According to r2SCAN+rVV10, wurtzite-structure ZnO with 25% of its cation sites occupied by Ca ((0001) film, biaxial strain ε = -2%, one Zn36Ca12O48 quasirandom cell, no domain walls) (remark: this method missed its lab check) has a piezoelectric constant d33,f of a clamped film (along its normal) of 8.97 pm/V.
According to r2SCAN, o-ZrO2 (Pca21) with 12.5 cation % Al filled layer by layer into adjacent cation planes stacked along [001] and compensating vacancies at 3.12% of the O positions (cell and ions relaxed to zero stress, Zr28Al4O62 cell, single-domain state, 1 along the long axis, 3 along P measured from the fluorite phase) (remark: not checked against measurements; the polar phase is strongly distorted) has a piezoelectric constant d33,f of a clamped film (along c) of -3.23 pm/V.